First-principles data

SrPb2SnTe3S [Pm], +2% [100] uniaxial strain; LAK; direction-averaged hole mass mh (harmonic mean): 0.155 m0
Pt2VMo2Se10 [P-3m1]; rVV10; theoretical density: 7.147 g/cc; average nearest-neighbor distance: 2.570 Å; lattice parameter a: 3.599 Å; c: 29.47 Å; mean distance between the platinum site and the 6 closest atoms: 2.530 Å